Simulation summary

Q: What does vdW-DF-cx give for an ultrathin sheet of SnSb2Se2Te2 (#160) (1 layer) (remark: doubtful)?
A: The conduction band minimum below the vacuum level is 4.35 eV.

Task: estimate the optB88-vdW result for an ultrathin sheet of InAlSeTe (#156) (2 layers) (remark: doubtful).
Answer: conduction band minimum below the vacuum level 4.39 eV

Q: What does DFT-PBE give for a (100) film of PdPtS2 (about 9 Å thick ({101} on the underlying tetragonal axes), with Se for the outermost S)?
A: The conduction band minimum below the vacuum level is 5.10 eV.

Q: What does DFT-HSE06 give for the (010) face of YScInN3 (#44) (4.7 Å film)?
A: The conduction band minimum below the vacuum level is 2.02 eV.

Task: estimate the DFT-HSE06 result for the (110) surface of ZnTe (F-43m) (8.6 Å film).
Answer: conduction band minimum below the vacuum level 2.90 eV
Experimentally, ZnTe (F-43m) has an electron affinity of 3.5 eV (300 K).

Task: estimate the HSE06@PBE result for the (11-20) face of NaSbTe2 (#156) (15.6 Å film) (remark: doubtful: the cells may differ in a second way, such as a distortion that only some of them made, so their differences needn't come from the stated change).
Answer: conduction band minimum below the vacuum level 3.99 eV

Task: estimate the PBE+D3 result for the (001) face of orthorhombic NaBF4 (13.7 Å film).
Answer: conduction band minimum below the vacuum level 1.36 eV

Task: estimate the PBE+D4 result for the (0001) face of quartz (SiO2) (#154) (7.3 Å film).
Answer: conduction band minimum below the vacuum level 4.69 eV
As measured, SiO2 (amorphous) has an electron affinity of 0.9 eV (300 K, approximate).